[DFT-PBEsol] Ti4Mo3 (space group C2/m): average DOS within approximately ±0.4 eV of the Fermi level = 1.492 states/eV per atom
[DFT (LDA)] Sc5Ga2Te (space group Fmmm), neutral vacant Sc site (VSc) (12-fold site), 32-atom supercell: average DOS within approximately ±0.4 eV of the Fermi level = 1.178 states/eV per atom
[DFT (r2SCAN)] CoPdSi (space group P4/nmm), Al-on-Si substitution (AlSi), 1 out of 8: average DOS within approximately ±0.4 eV of the Fermi level = 0.628 states/eV per atom, spin polarization near the Fermi level = -61.83 %, total spin magnetic moment of the cell = 6.284 μB, max. atomic spin moment m_s = 1.184 μB
[DFT (r2SCAN)] D019 Ti3Sn (space group P63/mmc), V substituting for Sn, 1 in 6: average DOS within approximately ±0.4 eV of the Fermi level = 1.082 states/eV per atom
[DFT (r2SCAN)] manganese mononitride (space group I4/mmm), O-on-N substitution (ON), 1 out of 16: average DOS within approximately ±0.4 eV of the Fermi level = 0.307 states/eV per atom, spin polarization near the Fermi level = -1.09 %, max. atomic spin moment m_s = 3.578 μB
[r2SCAN-L] Pd2NiAu (space group P4/mmm), Ag-on-Au substitution (AgAu), doped with 12.5% silver: average DOS within approximately ±0.4 eV of the Fermi level = 0.900 states/eV per atom, spin polarization near the Fermi level = -56.74 %, total spin magnetic moment of the cell = 10.73 μB, max. atomic spin moment m_s = 0.936 μB
[DFT (r2SCAN)] MgHfNi4 (space group F-43m), neutral antisite Hf on the Mg sublattice (HfMg), 24-atom supercell: average DOS within approximately ±0.4 eV of the Fermi level = 0.726 states/eV per atom
[HSE12s] La3Zn2 (space group I4/mmm), Y substituting for La (13-fold site), 1 in 15: average DOS within approximately ±0.4 eV of the Fermi level = 0.795 states/eV per atom
[r2SCAN-L] Ta3Nb2TiC6 (space group P1): average DOS within approximately ±0.4 eV of the Fermi level = 0.335 states/eV per atom
[HISS] Ce5Fe2B6 (space group R-3m), neutral interstitial N (N_i), 52-atom supercell: average DOS within approximately ±0.4 eV of the Fermi level = 0.422 states/eV per atom
[DFT-PBEsol] Cr3Ni5 (space group Cmmm) (remark: doubtful): average DOS within approximately ±0.4 eV of the Fermi level = 1.245 states/eV per atom, spin polarization near the Fermi level = 33.43 %, max. atomic spin moment m_s = 1.564 μB
[HSE12s] RhPd3 (space group Pm-3m), neutral H interstitial, 32-atom cell: average DOS within approximately ±0.4 eV of the Fermi level = 0.992 states/eV per atom
[hybrid DFT (HSE06)] KSrNb2O6 (space group Cmmm), Se substituting for O (site 2 of 2), 1 in 18: average DOS within approximately ±0.4 eV of the Fermi level = 0.168 states/eV per atom
[hybrid DFT (HSE06)] Mg5AuZn2 (space group Fmmm), neutral vacant Mg site (VMg) (6-fold site), 32-atom supercell: average DOS within approximately ±0.4 eV of the Fermi level = 0.276 states/eV per atom
[TM] Y5Hf3N8 (space group R-3m), neutral Hf self-interstitial (Hf_i), 32-atom supercell: average DOS within approximately ±0.4 eV of the Fermi level = 0.230 states/eV per atom
[r2SCAN+SOC] La2PdAgGe2 (space group P-6m2), Au substituting for Ag, 25% Au (remark: doubtful): average DOS within approximately ±0.4 eV of the Fermi level = 0.556 states/eV per atom
[DFT (r2SCAN)] V2CS (space group R-3m), neutral vacant C site (Va_C), 28-atom supercell: average DOS within approximately ±0.4 eV of the Fermi level = 0.601 states/eV per atom
[hybrid DFT (HSE06)] Pd14InSb (space group P4/mmm), neutral antisite Sb on the Pd sublattice (SbPd) (site 2 of 5), 32-atom supercell: average DOS within approximately ±0.4 eV of the Fermi level = 0.531 states/eV per atom
[hybrid DFT (HSE06)] Zr2Ti6Si7Ge (space group Cm), neutral vacant Si site (VSi) (site 1 of 5), 32-atom supercell: average DOS within approximately ±0.4 eV of the Fermi level = 0.389 states/eV per atom
[hybrid DFT (HSE06)] Ag5Ge2O6 (space group P-31m): average DOS within approximately ±0.4 eV of the Fermi level = 0.121 states/eV per atom
[hybrid DFT (HSE06)] CaLaPt2Ni6B2 (space group P6/mmm), neutral vacant B site (VB), 36-atom supercell: average DOS within approximately ±0.4 eV of the Fermi level = 0.299 states/eV per atom
[TM] In2AlSb3 (space group Pmmn), neutral interstitial F (F_i), 24-atom supercell: average DOS within approximately ±0.4 eV of the Fermi level = 0.351 states/eV per atom
[r2SCAN+rVV10+SOC] ScPd5As (space group P4/mmm), Ga-on-As substitution (GaAs), 1 out of 4: average DOS within approximately ±0.4 eV of the Fermi level = 0.190 states/eV per atom
[rVV10] ScIBr (space group P2_1/m): average DOS within approximately ±0.4 eV of the Fermi level = 0.783 states/eV per atom, Voigt–Reuss–Hill shear modulus = 11.85 GPa, Hill Young's modulus E_H = 30.34 GPa, ν_H = 0.280
[DFT (r2SCAN)] HfZr3VN5 (space group I4mm), neutral vacant Zr site (Va_Zr) (site 2 of 3), 50-atom supercell (remark: not the ground state): average DOS within approximately ±0.4 eV of the Fermi level = 0.332 states/eV per atom, spin polarization near the Fermi level = 28.74 %, total spin magnetic moment of the cell = 11.38 μB, max. atomic spin moment m_s = 1.987 μB
[optPBE-vdW] Ag2GeSiTe4 (space group Fmm2): average DOS within approximately ±0.4 eV of the Fermi level = 0.135 states/eV per atom
[r2SCAN+SOC] Y2AuZn7 (space group P-4m2), neutral antisite Zn on the Y sublattice (ZnY), 30-atom supercell: average DOS within approximately ±0.4 eV of the Fermi level = 0.460 states/eV per atom
[hybrid DFT (HSE06)] Mn4Pd5Ag (space group P4/mmm) (remark: not the ground state): average DOS within approximately ±0.4 eV of the Fermi level = 0.281 states/eV per atom, spin polarization near the Fermi level = -19.58 %, max. atomic spin moment m_s = 4.471 μB
[rMS-RPBEl] Hf2Se3Te (space group P3m1), neutral Te-on-Se antisite (site 6 of 6), 36-atom cell: average DOS within approximately ±0.4 eV of the Fermi level = 0.196 states/eV per atom
[GFN1-xTB (tight binding)] TiMo3S6Se2 (space group Pmm2), neutral vacant Mo site (VMo) (next to 6 S), 24-atom supercell (remark: doubtful: it relaxed to a cell whose proportions differ from the given one's by over 8%): average DOS within approximately ±0.4 eV of the Fermi level = 0.440 states/eV per atom
[DFT (r2SCAN)] Mo2GaC (space group R3m): average DOS within approximately ±0.4 eV of the Fermi level = 0.526 states/eV per atom
[optB88-vdW] 4Hb-TaS2 (space group P63/mmc), Zn substituting for Ta (site 2 of 2), 1 in 12: average DOS within approximately ±0.4 eV of the Fermi level = 0.492 states/eV per atom